Computed values

hybrid DFT (HSE06) predicts that monoclinic LuTaSe4 (space group P2/c) (+3.6% shear deformation between [001] and [010]) has a me* of 1.14 mₑ.